DFT results

Mg3BeS4 [Pmn21] | a fit to the RPA's screening (on r²SCAN's bands) | reciprocal screening length 1.22 Å⁻¹
SrBAsO5 [P3_1] | a fit to the RPA's screening (on r²SCAN's bands) | reciprocal screening length 1.42 Å⁻¹
Li3Ag15IBr17 [P31m] | a fit to the RPA's screening (on r²SCAN's bands) | reciprocal screening length 1.21 Å⁻¹
PtGe2Si3As2 [P-1] | a fit to the RPA's screening (on r²SCAN's bands) | reciprocal screening length 1.27 Å⁻¹
LiSr2Mg2AlN4 [P2_1/m] | a fit to the RPA's screening (on r²SCAN's bands) | reciprocal screening length 1.31 Å⁻¹
BeTe [F-43m] | a fit to the RPA's screening (on r²SCAN's bands) | reciprocal screening length 1.21 Å⁻¹
Tl2CuAsO4 [P2_1] | a fit to the RPA's screening (on r²SCAN's bands) | reciprocal screening length 1.25 Å⁻¹
LiPtRhO4 [Imma] | a fit to the RPA's screening (on r²SCAN's bands) | reciprocal screening length 1.39 Å⁻¹